Q: What does r²SCAN give for Pd2TiTa (P4mm)?
A: The formation energy per atom is -0.49 eV atom⁻¹.

Q: What does PET-MAD-S 1.6+D3(BJ) (machine-learned potential) give for Hf2SSe3 (C2/m)?
A: The bulk modulus B is 34 GPa.